DFT results

With DFT-PBEsol, we obtain for a neutral germanium vacancy in cubic VGe₃ (Pm3̄n) (32-atom simulation cell, Ge-rich chemical potentials) (remark: doubtful) an E_form of -0.3 eV.